First-principles data

We ran LAK ΔSCF on r²SCAN geometries on a Zn atom (neighbours O at 1.94, 1.95 and 2.02 Å; H at 1.66 Å; nearest metal Zn at 2.93 Å; 1.66 Å from the defect) at an O vacancy holding two H (charge 0; as two H on metals; the missing O was bonded to 3 In and 1 Zn; nearest metals In at 2.1 Å, In at 2.3 Å, Zn at 2.3 Å, In at 2.4 Å and Zn at 2.9 Å) in non-crystalline InGaZnO<sub>4</sub> (remark: not checked against measurements; a learned potential made the glass; includes a lasting rearrangement of the glass) and found that its XPS chemical shift ΔE<sub>b</sub> of the Zn 2p level relative to its mean in the defect-free film is 0.14 eV. When a Ga atom (bonded to 6 O; 2.51 Å from the defect) at interstitial H (charge +1; as a hydroxyl; nearest metals Ga at 2.5 Å, Ga at 2.5 Å, Ga at 2.7 Å, Ga at 3.3 Å and Ga at 3.5 Å) in amorphous In-Ga oxide (In:Ga = 1:2) is calculated with r²SCAN (remark: not checked against measurements; a learned potential made the glass; without the cell's charged background, about 0.2 eV higher per unit of positive charge; with the core hole its sign may differ), the initial-state gallium 1s core-electron binding energy minus its mean value in the film without defects is 0.00 eV and the Ga 1s binding energy shift in the initial-state approximation, relative to the same atom without the defect is 0.12 eV. When a Zn atom (neighbours O at 1.95, 2.03, 2.09, 2.09 and 2.21 Å; nearest metal Zn at 2.67 Å; 2.82 Å from the defect) at interstitial H (charge +1; as a hydroxyl; nearest metals Zn at 2.4 Å, Zn at 2.5 Å, Zn at 2.6 Å, Zn at 2.8 Å and Zn at 2.9 Å) in amorphous In-Ga-Zn oxide (In:Ga:Zn = 1:3:6) is calculated with r²SCAN (remark: not checked against measurements; a learned potential made the glass; includes a lasting rearrangement of the glass; without the cell's charged background, about 0.2 eV higher per unit of positive charge; with the core hole its sign may differ), the initial-state zinc 1s core-electron binding energy minus its mean value in the film without defects is -0.32 eV and the Zn 1s binding energy shift in the initial-state approximation, relative to the same atom without the defect is -0.91 eV. We ran RPBE//r²SCAN+rVV10 on the reaction O-Hf(NEtMe)3* + O3 → O-Hf(NEtMe)2(NMeCHMe-OOOH)* (oxidant's insertion; following O-H* + Hf(NEtMe)4 → O-Hf(NEtMe)3* + HNEtMe; the grafted Hf is bonded to one O and one OH of the surface) on low-cristobalite SiO<sub>2</sub>(101) with 4.9 single silanol groups per square nanometre (surface cell area 1.63 nm²) (remark: not checked against measurements; an electron probably moves on adsorption; its electronic state is in doubt; the surface has already gained unpaired spins) and found that its E<sub>ads</sub> of the unreacted molecule (negative = bound) is -0.65 eV. We ran B2GP-PLYP-D3(BJ)//ωB97X-D3(BJ) on the gas-phase dissociative electron attachment e⁻ + GaH3(PMe3) → GaH2(PMe3)⁻ + H (remark: not checked against measurements) and found that its thermochemical threshold E<sub>th</sub>(0 K) is 2.82 eV. When an O atom (bonded to 2 In, 1 Ga and 1 Zn at 1.90 to 2.33 Å) in a-In–Ga–Zn–O with cation ratio In:Ga:Zn = 3:1:2 (pristine, quenched model 7) is calculated with r²SCAN with semicore states (remark: such values missed their lab check; a learned potential made the glass), the ¹⁷O quadrupolar coupling constant C_Q is 2.94 MHz. We ran r²SCAN-D4//PBE0-D3(BJ) on the gas-phase reaction MoCl5(OH) → MoCl5 + OH (remark: not checked against measurements) and found that its BDE at 298 K is 221.3 kJ/mol. We ran HSE06 on r²SCAN geometries on heavily gallium-doped 3C-SiC (F-43m, doping concentration 1.5×10²¹ cm⁻³, 3.12% C-site substitution) (neutral dopants on a regular lattice, r2SCAN cell of the dopant-free crystal, SOC off) (remark: not checked against measurements; the valence band edge is ill-defined) and found that its calculated mean energy of the second-lowest minority-spin impurity band in the gap (above the valence band edge) is 1.43 eV, its calculated bottom of the second-lowest minority-spin impurity band in the gap (above the valence band edge) is 1.24 eV, its calculated top of the second-lowest minority-spin impurity band in the gap (above the valence band edge) is 1.56 eV, its filling of the second-lowest minority-spin impurity band in the gap is 50 %, its share on Ga of the second-lowest minority-spin impurity band in the gap is 30 % and its site-projected weight on the neighbors of Ga (second in-gap impurity band from the bottom, minority spin) is 25 %. When the gas-phase reaction RuO3 → RuO + O2 is calculated with rev-vdW-DF2//PBE0-D3(BJ) (remark: not checked against measurements; spin-orbit coupling is treated only roughly), the ΔH<sub>rxn</sub> at 298 K is 540.0 kJ/mol. When InNiLa in P-62m, #189 (r2SCAN-relaxed structure) is calculated with LAK, the ballistic conductance per unit area across the (0001) plane is 0.577 ×10¹⁵ S/m², the ballistic conductance per unit area across the (10-10) plane is 0.355 ×10¹⁵ S/m², the ballistic conductance per unit area across the (11-20) plane is 0.357 ×10¹⁵ S/m² and the ballistic conductance per unit area across the (10-11) plane is 0.538 ×10¹⁵ S/m². We ran r²SCAN ΔSCF on HSE06 geometries on an O atom (bonded to 2 Si at 1.61 to 1.62 Å with an angle of 135°; 3.0 Å from the defect's centre; 3.1 Å into the amorphous SiO2 from the interface) at an O vacancy with added 2 F (charge 0; 0.4 Å into the amorphous SiO2 from the interface) in a stack of SiO<sub>2</sub>-covered Si(001) (model #2) (remark: atoms' shifts narrowly missed their lab check; one small model of the interface) and found that its E<sub>B</sub> − ⟨E<sub>B</sub>⟩ for O 1s (average taken inside the amorphous SiO<sub>2</sub> without the defect) is 0.18 eV. We ran r²SCAN+rVV10 on a free-standing (010) film of 6 cation layers cut from polar orthorhombic (Pca21) ZrO2 (polar axis c, with 2 × (O added as a peroxide) on each face per 27 Å² cell) (remark: not checked against measurements; rough) and found that its triplet energy relative to the singlet is 3.2 eV. We ran r²SCAN ΔSCF on r²SCAN+rVV10 geometries on a C atom (bonded to H and 2 C, and to Ti of the surface) of intact adsorbed (benzene)(1,3-cyclohexadiene)ruthenium on bare TiN(100) surface (0.86 nm⁻² coverage) (remark: not checked against measurements; partly dissociated, with a bond stretched by over 18%) and found that its core-level C 1s binding-energy shift (relative to C bonded to H, 2 C and Ru in gaseous Ru(C6H6)(chd), 1.41, 1.42 and 2.24 Å from its heavy neighbours, after adding the adsorbate-free surface's work function) is -3.06 eV, its initial-state part of the C 1s shift (relative to C bonded to H, 2 C and Ru in gaseous Ru(C6H6)(chd), 1.41, 1.42 and 2.24 Å from its heavy neighbours, after adding the adsorbate-free surface's work function) is -0.74 eV and its final-state (screening) part of the C 1s shift (relative to C bonded to H, 2 C and Ru in gaseous Ru(C6H6)(chd), 1.41, 1.42 and 2.24 Å from its heavy neighbours, after adding the adsorbate-free surface's work function) is -2.32 eV. When the H interstitial complexed with the O vacancy in ordered Hf<sub>0.5</sub>Zr<sub>0.5</sub>O<sub>2</sub> in Pc, #7 (polar orthorhombic phase, Hf and Zr in alternate (001) planes, charge -1, on the O site with 2 Hf at 2.13 to 2.25 Å and 2 Zr at 2.13 to 2.26 Å, atom: Hf with 1 H at 1.98 Å and 6 O at 2.06 to 2.23 Å, 2.0 Å from the defect) is calculated with r²SCAN, the ground-state partial charge on hafnium from Bader analysis is 2.57 e and the defect-induced change in the Bader charge on hafnium is -0.09 e. When an O atom (bonded to 3 Ga; 2.82 Å from the defect) at an O vacancy (charge +2; the missing O was bonded to 3 Ga and 1 Zn; nearest metals Ga at 1.9 Å, Zn at 2.4 Å, Ga at 2.4 Å, Ga at 2.5 Å and Ga at 3.2 Å) in gallium zinc oxide (amorphous, 5 Ga per 1 Zn) is calculated with HSE06 on r²SCAN geometries (remark: such values missed their lab check; a learned potential made the glass), the ¹⁷O quadrupolar coupling constant C_Q is 5.44 MHz. We ran ωB97M-V//ωB97X-D3(BJ) on TaO<sub>2</sub>Cl⁻(g) → TaOCl(g) + O⁻(g) (remark: not checked against measurements; a ground state's spin is unsure; spin-contaminated; lacks the spin-orbit correction) and found that its energy of dissociation at 0 K is 8.18 eV.